DFT results

| crystal | case | method | remark | highest filled level relative to the polar Pca21 phase's (aligned at the anions) [eV] | lowest empty level relative to the polar Pca21 phase's (aligned at the anions) [eV] |
|---|---|---|---|---|---|
| non-polar orthorhombic (Pbcn) HfO2 with Sc on 6.25% of the cation sites, compensating vacancies on 1.56% of the O sites and uncompensated vacancies on 3.12% of the O sites | stress-free, Hf$_{30}$Sc$_2$O$_{61}$ SQS supercell, one configuration | HSE06 on r2SCAN+rVV10 geometries | not checked against measurements | -0.11 | -0.17 |